Relaxed structures from a DFT study of TiBr4 adsorbed on Si-terminated C54-TiSi2(111) precovered with 17.6 H per nm²

They can include metastable forms and reference structures, such as a clean host or a free molecule. Learned potentials proposed many of the starting structures, and made any amorphous part.

A slab (Br4H24Si48Ti25), relaxed in rev-vdW-DF2 with the first 30 atoms held:
101
Lattice="11.8869 0 0 -3.2621 11.4608 0 0 0 27.5" pbc="T T F"
Si 0.07 2.651 6
Si 6.014 2.651 6
Si 2.945 6.471 6
Si 8.889 6.471 6
Si -0.123 10.292 6
Si 5.82 10.292 6
Si 3.042 1.896 6.934
Si 8.986 1.896 6.934
Si -0.026 5.716 6.934
Si 5.917 5.716 6.934
Si 2.849 9.536 6.934
Si 8.792 9.536 6.934
Ti 5.072 0.384 7.256
Ti 11.016 0.384 7.256
Ti 2.004 4.204 7.256
Ti 7.947 4.204 7.256
Ti -1.065 8.024 7.256
Ti 4.879 8.024 7.256
Ti -0.968 3.448 8.19
Ti 4.975 3.448 8.19
Ti 1.907 7.269 8.19
Ti 7.85 7.269 8.19
Ti -1.162 11.089 8.19
Ti 4.782 11.089 8.19
Si 1.062 1.936 8.512
Si 7.005 1.936 8.512
Si 3.937 5.757 8.512
Si 9.88 5.757 8.512
Si 0.868 9.577 8.512
Si 6.812 9.577 8.512
Si 4.033 1.198 9.431
Si 9.958 1.202 9.426
Si 0.939 5.031 9.393
Si 6.86 4.999 9.428
Si -2.094 8.832 9.43
Si 3.814 8.829 9.397
Si 2.898 3.444 9.695
Si 8.845 3.454 9.726
Si -0.134 7.256 9.714
Si 5.795 7.287 9.73
Si 2.693 11.068 9.684
Si 8.693 11.084 9.706
Si -0.039 2.625 10.634
Si 2.834 6.541 10.602
Si 8.84 6.482 10.685
Si 5.786 10.332 10.65
Si 5.861 2.689 10.773
Si -0.281 10.282 10.753
Ti 7.876 1.098 10.911
Ti 1.784 8.801 10.916
Ti 2.044 1.181 11.027
Ti -0.993 4.974 11.034
Ti 4.8 4.996 10.983
Ti 7.795 8.786 11.028
Ti 4.931 0.336 11.945
Ti 10.911 0.423 11.873
Ti 1.739 4.159 11.88
Si 9.698 2.56 12.041
Ti 7.887 4.191 12.043
Ti -1.12 7.976 11.954
Ti 4.862 8.02 12.023
Si 3.692 10.295 11.952
Si 6.704 6.428 12.054
Si 1.041 6.601 12.243
Si 3.871 2.809 12.267
Si -2.255 10.397 12.312
H 9.076 8.657 12.436
H 3.209 0.941 12.456
H -0.067 4.41 12.48
Si 6.989 1.774 13.148
Si 3.451 5.896 13.125
Si 1.012 9.332 13.244
Si 6.848 9.666 13.211
Si 1.109 1.78 13.272
H 9.003 3.306 13.305
Si 10.014 5.678 13.271
H 5.919 7.122 13.327
H 6.74 3.334 13.449
H 3.622 7.463 13.397
H 5.251 9.324 13.402
H 6.579 11.219 13.396
H 11.43 1.499 13.461
H 8.399 5.438 13.475
H -1.993 7.236 13.547
H 0.852 10.895 13.538
H 5.588 1.181 13.587
H 1.035 3.347 13.564
H -0.458 8.861 13.58
H 4.024 2.777 13.77
H -2.046 10.384 13.807
H 7.724 1.402 14.423
H 3.808 5.454 14.525
H 1.678 8.906 14.514
H 1.658 1.327 14.59
H -1.375 5.216 14.607
H 7.356 9.252 14.562
Br 3.931 10.527 15.933
Br 9.854 2.039 16.153
Br 5.961 2.812 16.469
Ti 7.702 1.242 16.707
Br 7.835 0.936 19.021

A slab (Br4H24Si48Ti25), relaxed in rev-vdW-DF2 with the first 30 atoms held:
101
Lattice="11.8869 0 0 -3.2621 11.4608 0 0 0 27.5" pbc="T T F"
Si 0.07 2.651 6
Si 6.014 2.651 6
Si 2.945 6.471 6
Si 8.889 6.471 6
Si -0.123 10.292 6
Si 5.82 10.292 6
Si 3.042 1.896 6.934
Si 8.986 1.896 6.934
Si -0.026 5.716 6.934
Si 5.917 5.716 6.934
Si 2.849 9.536 6.934
Si 8.792 9.536 6.934
Ti 5.072 0.384 7.256
Ti 11.016 0.384 7.256
Ti 2.004 4.204 7.256
Ti 7.947 4.204 7.256
Ti -1.065 8.024 7.256
Ti 4.879 8.024 7.256
Ti -0.968 3.448 8.19
Ti 4.975 3.448 8.19
Ti 1.907 7.269 8.19
Ti 7.85 7.269 8.19
Ti -1.162 11.089 8.19
Ti 4.782 11.089 8.19
Si 1.062 1.936 8.512
Si 7.005 1.936 8.512
Si 3.937 5.757 8.512
Si 9.88 5.757 8.512
Si 0.868 9.577 8.512
Si 6.812 9.577 8.512
Si 4.035 1.201 9.429
Si 9.957 1.2 9.427
Si 0.935 5.026 9.408
Si 6.88 5.008 9.446
Si -2.093 8.828 9.424
Si 3.825 8.819 9.406
Si 2.9 3.45 9.7
Si 8.834 3.435 9.716
Si -0.123 7.233 9.718
Si 5.8 7.283 9.721
Si 2.7 11.061 9.672
Si 8.69 11.08 9.704
Si -0.055 2.635 10.628
Si 2.88 6.522 10.637
Si 5.832 2.665 10.745
Si 8.854 6.476 10.726
Si -0.27 10.298 10.718
Si 5.802 10.337 10.657
Ti 7.879 1.098 10.922
Ti 1.792 8.787 10.919
Ti 2.019 1.176 10.996
Ti -1.014 4.965 11.022
Ti 4.85 4.999 11.033
Ti 7.805 8.789 11.028
Ti 4.957 0.336 11.915
Ti 10.902 0.445 11.869
Ti 7.746 4.133 11.945
Ti 1.731 4.178 11.886
Ti -1.07 8.035 11.939
Si 3.713 10.27 11.925
Ti 4.892 8.01 12.017
Si 9.656 2.615 12.068
Si 6.817 6.462 12.116
Si 3.835 2.783 12.266
Si 1.072 6.645 12.291
Si -2.258 10.416 12.308
H 3.255 1.006 12.403
H 9.105 8.652 12.431
H -0.092 4.372 12.473
H 5.035 4.95 12.858
Si 7.023 1.715 13.214
H 7.53 5.546 13.245
Si 3.559 5.662 13.191
Si 1.071 9.404 13.239
Si 6.864 9.666 13.221
Si 1.106 1.799 13.251
H 9.013 3.504 13.257
H 5.913 7.127 13.314
H 11.434 1.501 13.445
H 3.739 7.244 13.401
H 5.261 9.319 13.412
H 6.588 11.221 13.393
H 6.742 3.26 13.458
Si -1.023 5.957 13.487
H -1.794 7.391 13.478
H -0.423 8.999 13.53
H 0.889 10.969 13.504
H 5.574 1.173 13.554
H 1.055 3.359 13.56
H 4.003 2.764 13.765
H -2.076 10.404 13.806
H 7.704 1.331 14.491
H 1.707 9.001 14.531
H 1.673 1.325 14.553
H 3.721 5.282 14.636
H 7.369 9.282 14.578
Br 8.687 6.55 15.735
Br 10.606 3.085 15.819
Br 1.093 6.271 16.119
Ti -1.133 5.401 16.233
Br -1.391 5.549 18.59

A slab (Br4H24Si48Ti25), relaxed in rev-vdW-DF2 with the first 30 atoms held:
101
Lattice="11.8869 0 0 -3.2621 11.4608 0 0 0 27.5" pbc="T T F"
Si 0.07 2.651 6
Si 6.014 2.651 6
Si 2.945 6.471 6
Si 8.889 6.471 6
Si -0.123 10.292 6
Si 5.82 10.292 6
Si 3.042 1.896 6.934
Si 8.986 1.896 6.934
Si -0.026 5.716 6.934
Si 5.917 5.716 6.934
Si 2.849 9.536 6.934
Si 8.792 9.536 6.934
Ti 5.072 0.384 7.256
Ti 11.016 0.384 7.256
Ti 2.004 4.204 7.256
Ti 7.947 4.204 7.256
Ti -1.065 8.024 7.256
Ti 4.879 8.024 7.256
Ti -0.968 3.448 8.19
Ti 4.975 3.448 8.19
Ti 1.907 7.269 8.19
Ti 7.85 7.269 8.19
Ti -1.162 11.089 8.19
Ti 4.782 11.089 8.19
Si 1.062 1.936 8.512
Si 7.005 1.936 8.512
Si 3.937 5.757 8.512
Si 9.88 5.757 8.512
Si 0.868 9.577 8.512
Si 6.812 9.577 8.512
Si 4.034 1.198 9.432
Si 9.955 1.202 9.428
Si 0.939 5.03 9.393
Si 6.86 4.998 9.427
Si -2.094 8.832 9.43
Si 3.818 8.829 9.394
Si 2.9 3.443 9.695
Si 8.844 3.454 9.729
Si -0.137 7.254 9.713
Si 5.795 7.287 9.729
Si 2.697 11.068 9.681
Si 8.692 11.085 9.706
Si -0.04 2.626 10.635
Si 2.839 6.537 10.603
Si 8.839 6.483 10.686
Si 5.785 10.335 10.65
Si 5.864 2.687 10.783
Si -0.28 10.284 10.752
Ti 7.873 1.1 10.919
Ti 1.787 8.794 10.904
Ti 2.043 1.184 11.027
Ti -0.994 4.975 11.036
Ti 4.803 4.993 10.977
Ti 7.794 8.786 11.028
Ti 4.938 0.34 11.935
Ti 10.912 0.424 11.876
Ti 1.744 4.162 11.878
Si 3.689 10.292 11.949
Si 9.699 2.559 12.04
Ti -1.123 7.976 11.956
Ti 4.859 8.018 12.023
Ti 7.883 4.184 12.051
Si 6.703 6.426 12.052
Si 1.04 6.601 12.238
Si 3.873 2.81 12.275
Si -2.255 10.398 12.309
H 3.232 0.977 12.449
H 9.074 8.656 12.437
H -0.062 4.411 12.477
Si 3.464 5.883 13.122
Si 7.028 1.729 13.216
Si 0.976 9.369 13.177
Si 6.849 9.663 13.21
Si 1.109 1.788 13.273
H 9.019 3.303 13.312
Si 10.012 5.677 13.273
H 5.917 7.122 13.326
H 3.614 7.452 13.395
H 5.246 9.335 13.399
H 6.581 11.217 13.397
H 11.426 1.507 13.47
H 6.759 3.3 13.472
H 8.398 5.439 13.476
H 0.84 10.918 13.513
H 5.589 1.172 13.583
H 1.037 3.354 13.563
H -1.989 7.236 13.554
H -0.462 8.86 13.58
H 4.022 2.779 13.779
H -2.042 10.382 13.804
H 1.677 8.949 14.449
H 7.726 1.349 14.488
H 3.856 5.431 14.509
H 1.66 1.337 14.59
H -1.379 5.208 14.607
H 7.352 9.25 14.563
Br 3.72 9.934 16.067
Br 1.251 6.755 16.159
Br -0.188 10.417 16.464
Ti 1.665 8.999 16.767
Br 1.905 8.881 19.088

A slab (Br4H24Si48Ti25), relaxed in rev-vdW-DF2 with the first 30 atoms held:
101
Lattice="11.8869 0 0 -3.2621 11.4608 0 0 0 27.5" pbc="T T F"
Si 0.07 2.651 6
Si 6.014 2.651 6
Si 2.945 6.471 6
Si 8.889 6.471 6
Si -0.123 10.292 6
Si 5.82 10.292 6
Si 3.042 1.896 6.934
Si 8.986 1.896 6.934
Si -0.026 5.716 6.934
Si 5.917 5.716 6.934
Si 2.849 9.536 6.934
Si 8.792 9.536 6.934
Ti 5.072 0.384 7.256
Ti 11.016 0.384 7.256
Ti 2.004 4.204 7.256
Ti 7.947 4.204 7.256
Ti -1.065 8.024 7.256
Ti 4.879 8.024 7.256
Ti -0.968 3.448 8.19
Ti 4.975 3.448 8.19
Ti 1.907 7.269 8.19
Ti 7.85 7.269 8.19
Ti -1.162 11.089 8.19
Ti 4.782 11.089 8.19
Si 1.062 1.936 8.512
Si 7.005 1.936 8.512
Si 3.937 5.757 8.512
Si 9.88 5.757 8.512
Si 0.868 9.577 8.512
Si 6.812 9.577 8.512
Si 4.022 1.192 9.424
Si 9.959 1.203 9.429
Si 0.928 5.023 9.414
Si 6.879 5.008 9.436
Si -2.093 8.828 9.425
Si 3.828 8.822 9.405
Si 2.895 3.446 9.7
Si 8.837 3.45 9.74
Si -0.127 7.24 9.715
Si 5.8 7.284 9.715
Si 2.702 11.06 9.672
Si 8.687 11.079 9.709
Si -0.059 2.651 10.647
Si 2.861 6.525 10.599
Si 5.81 2.618 10.717
Si 8.854 6.485 10.711
Si -0.269 10.301 10.725
Si 5.802 10.334 10.657
Ti 7.878 1.097 10.924
Ti 1.791 8.79 10.912
Ti 2.012 1.178 11.001
Ti 4.851 4.993 10.998
Ti 7.812 8.798 11.031
Ti -1.002 4.987 11.063
Ti 4.959 0.331 11.915
Ti 10.896 0.436 11.876
Ti 1.763 4.179 11.897
Ti -1.058 8.031 11.95
Si 3.711 10.268 11.93
Si 9.647 2.623 12.042
Ti 7.642 4.138 11.967
Ti 4.887 8.001 12.012
Si 6.846 6.519 12.138
Si 3.852 2.782 12.274
Si 1.137 6.67 12.329
Si -2.252 10.415 12.309
H 3.274 1.039 12.395
H 9.118 8.654 12.43
H -0.054 4.427 12.519
H 5.861 4.581 12.466
Si 3.569 5.858 13.137
Si 7.056 1.64 13.232
H 9.048 3.584 13.179
H 7.572 5.606 13.247
Si 1.082 9.411 13.238
Si 6.866 9.649 13.225
Si 1.093 1.779 13.261
H 5.849 7.085 13.322
H 3.658 7.44 13.388
H 5.263 9.306 13.406
H 6.593 11.202 13.405
H 11.422 1.486 13.462
H 6.854 3.195 13.534
H 1.027 3.333 13.546
Si -0.975 5.987 13.523
H -1.755 7.414 13.515
H -0.414 9.012 13.524
H 0.887 10.972 13.506
H 5.595 1.142 13.568
H 4.028 2.767 13.773
H -2.071 10.401 13.808
H 7.729 1.232 14.506
H 3.997 5.434 14.516
H 1.71 8.997 14.533
H 1.666 1.314 14.564
H 7.365 9.256 14.583
Br 8.735 6.388 15.648
Br 10.245 2.907 15.883
Br 1.331 5.215 15.899
Ti -1.067 5.177 16.122
Br -1.098 5.79 18.414

A slab (Br4H24Si48Ti25), relaxed in rev-vdW-DF2 with the first 30 atoms held:
101
Lattice="11.8869 0 0 -3.2621 11.4608 0 0 0 27.5" pbc="T T F"
Si 0.07 2.651 6
Si 6.014 2.651 6
Si 2.945 6.471 6
Si 8.889 6.471 6
Si -0.123 10.292 6
Si 5.82 10.292 6
Si 3.042 1.896 6.934
Si 8.986 1.896 6.934
Si -0.026 5.716 6.934
Si 5.917 5.716 6.934
Si 2.848 9.536 6.934
Si 8.792 9.536 6.934
Ti 5.072 0.384 7.256
Ti 11.016 0.384 7.256
Ti 2.004 4.204 7.256
Ti 7.947 4.204 7.256
Ti -1.065 8.024 7.256
Ti 4.878 8.024 7.256
Ti -0.968 3.448 8.19
Ti 4.975 3.448 8.19
Ti 1.907 7.269 8.19
Ti 7.85 7.269 8.19
Ti -1.162 11.089 8.19
Ti 4.782 11.089 8.19
Si 1.062 1.936 8.512
Si 7.005 1.936 8.512
Si 3.937 5.757 8.512
Si 9.88 5.757 8.512
Si 0.868 9.577 8.512
Si 6.812 9.577 8.512
Si 4.034 1.198 9.431
Si 9.955 1.202 9.428
Si 0.94 5.031 9.392
Si 6.859 4.999 9.429
Si -2.093 8.832 9.431
Si 3.815 8.829 9.395
Si 2.9 3.443 9.694
Si 8.842 3.454 9.728
Si -0.136 7.254 9.712
Si 5.794 7.288 9.731
Si 2.694 11.069 9.68
Si 8.692 11.084 9.706
Si -0.04 2.625 10.633
Si 2.834 6.54 10.602
Si 8.839 6.483 10.687
Si 5.787 10.337 10.651
Si 5.864 2.689 10.784
Si -0.28 10.282 10.752
Ti 7.873 1.102 10.917
Ti 1.783 8.798 10.909
Ti 2.044 1.182 11.022
Ti -0.996 4.972 11.027
Ti 4.8 4.995 10.983
Ti 7.795 8.786 11.03
Ti 4.935 0.334 11.939
Ti 10.916 0.424 11.876
Ti 1.743 4.162 11.873
Si 3.691 10.293 11.94
Si 9.701 2.557 12.04
Ti -1.117 7.977 11.954
Ti 4.86 8.019 12.025
Ti 7.885 4.182 12.053
Si 6.704 6.425 12.054
Si 1.041 6.602 12.243
Si 3.871 2.804 12.272
Si -2.25 10.399 12.316
H 9.082 8.661 12.439
H 3.217 0.948 12.45
H -0.063 4.418 12.47
Si 3.452 5.891 13.123
Si 7.028 1.723 13.214
Si 1.022 9.335 13.239
Si 6.843 9.666 13.211
Si 1.111 1.8 13.261
H 9.022 3.3 13.314
Si 10.02 5.678 13.262
H 5.922 7.124 13.328
H 3.62 7.458 13.396
H 5.237 9.341 13.406
H 6.587 11.22 13.399
H 11.43 1.511 13.465
H 6.761 3.293 13.478
H 8.409 5.436 13.479
H -1.991 7.233 13.536
H 0.859 10.897 13.52
H 5.589 1.169 13.585
H 1.031 3.366 13.551
H -0.446 8.865 13.584
H 4.02 2.773 13.775
H -2.03 10.387 13.809
H 7.725 1.339 14.487
H 3.806 5.45 14.524
H 1.7 8.925 14.51
H 1.681 1.361 14.57
H -1.36 5.218 14.597
H 7.344 9.239 14.56
Br -2.075 8.187 16.494
Br 0.084 11.32 16.629
Br 11.422 0.159 16.673
Ti -1.902 10.342 17.387
Br -1.886 10.231 19.715

A slab (H24Si48Ti24), relaxed in rev-vdW-DF2 with the first 30 atoms held:
96
Lattice="11.8869 0 0 -3.2621 11.4608 0 0 0 27.5" pbc="T T F"
Si 0.07 2.651 6
Si 6.014 2.651 6
Si 2.945 6.471 6
Si 8.889 6.471 6
Si -0.123 10.292 6
Si 5.82 10.292 6
Si 3.042 1.896 6.934
Si 8.986 1.896 6.934
Si -0.026 5.716 6.934
Si 5.917 5.716 6.934
Si 2.849 9.536 6.934
Si 8.792 9.536 6.934
Ti 5.072 0.384 7.256
Ti 11.016 0.384 7.256
Ti 2.004 4.204 7.256
Ti 7.947 4.204 7.256
Ti -1.065 8.024 7.256
Ti 4.879 8.024 7.256
Ti -0.968 3.448 8.19
Ti 4.975 3.448 8.19
Ti 1.907 7.269 8.19
Ti 7.85 7.269 8.19
Ti -1.162 11.089 8.19
Ti 4.782 11.089 8.19
Si 1.062 1.936 8.512
Si 7.005 1.936 8.512
Si 3.937 5.757 8.512
Si 9.88 5.757 8.512
Si 0.868 9.577 8.512
Si 6.812 9.577 8.512
Si 4.033 1.199 9.431
Si 9.956 1.202 9.427
Si 0.939 5.031 9.392
Si 6.859 5 9.429
Si -2.094 8.833 9.431
Si 3.814 8.83 9.396
Si 2.899 3.443 9.694
Si 8.843 3.454 9.728
Si -0.135 7.255 9.713
Si 5.793 7.289 9.73
Si 2.694 11.07 9.681
Si 8.691 11.084 9.705
Si -0.04 2.624 10.634
Si 2.834 6.541 10.601
Si 8.84 6.483 10.687
Si 5.786 10.337 10.651
Si 5.865 2.691 10.782
Si -0.28 10.282 10.751
Ti 7.872 1.102 10.916
Ti 1.783 8.799 10.912
Ti 2.044 1.182 11.027
Ti -0.995 4.973 11.033
Ti 4.8 4.995 10.982
Ti 7.794 8.786 11.029
Ti 4.935 0.337 11.94
Ti 10.914 0.424 11.875
Ti 1.742 4.159 11.876
Si 3.691 10.295 11.941
Si 9.699 2.557 12.039
Ti -1.116 7.977 11.955
Ti 4.861 8.021 12.026
Ti 7.885 4.184 12.051
Si 6.703 6.425 12.051
Si 1.042 6.6 12.242
Si 3.874 2.806 12.268
Si -2.253 10.395 12.307
H 9.077 8.652 12.434
H 3.212 0.937 12.454
H -0.063 4.406 12.475
Si 3.45 5.892 13.12
Si 7.028 1.728 13.208
Si 1.023 9.336 13.239
Si 6.846 9.667 13.208
Si 1.111 1.782 13.27
H 9.02 3.301 13.311
Si 10.018 5.678 13.269
H 5.922 7.122 13.326
H 3.621 7.458 13.395
H 5.243 9.338 13.412
H 6.582 11.221 13.394
H 11.428 1.509 13.467
H 6.761 3.296 13.474
H 8.406 5.44 13.477
H 0.859 10.898 13.53
H 5.591 1.172 13.582
H 1.044 3.349 13.563
H -1.983 7.234 13.553
H -0.445 8.865 13.583
H 4.023 2.776 13.771
H -2.043 10.38 13.801
H 7.724 1.345 14.48
H 3.798 5.453 14.524
H 1.697 8.924 14.512
H 1.657 1.329 14.59
H -1.369 5.21 14.604
H 7.357 9.256 14.559
